Simulation summary

At the PBEsol (partly with r²SCAN force constants) + T-matrix and Boltzmann transport level, Ta on C's site in 3C-SiC (F-43m) (charge +1, Ta relaxed off the site, no free-carrier scattering) (remark: the same calculation in r2SCAN missed its lab check on dopants that give free carriers; the defect's scattering is probably a little low; may not be converged in the phonon mesh; from a small supercell, whose images affect the defect strongly) shows a lattice thermal conductivity at 300 K (1e17 defects/cm³) of 476 W/(m K), a lattice thermal conductivity at 300 K (1e18 defects/cm³) of 440 W/(m K), a lattice thermal conductivity at 300 K (1e19 defects/cm³) of 308 W/(m K) and a lattice thermal conductivity at 300 K (1e20 defects/cm³) of 118 W/(m K).